{"compound": "first transition state in the aqueous cleavage of the Si-O bond of SiF3-OB(OH)3⁻ (a cluster model of borosilicate glass) by acid hydrolysis with H3O⁺", "system": "3 further explicit waters, etchant at 1 mol/L, associative path; at this point: Si-O forms", "method": "ωB97M-V/SMD//B3LYP-D4", "Si-O Wiberg bond order (bond to the leaving group)": 0.83, "intrinsic atomic orbital charge on the central Si [e]": 2.07, "intrinsic atomic orbital charge on the leaving O [e]": -0.90, "Si-O Wiberg bond order (forming bond)": 0.16}
{"compound": "fourth intermediate in the aqueous cleavage of the Si-O bond of SiF3-OAs(OH)2 (a cluster model of arsenic-doped oxide) by HF2⁻", "system": "3 further explicit waters, etchant at 1 mol/L, associative path; at this point: adduct", "method": "ωB97M-V/SMD//B3LYP-D4", "Si-O Wiberg bond order (bond to the leaving group)": 0.52, "intrinsic atomic orbital charge on the central Si [e]": 1.97, "intrinsic atomic orbital charge on the leaving O [e]": -0.93}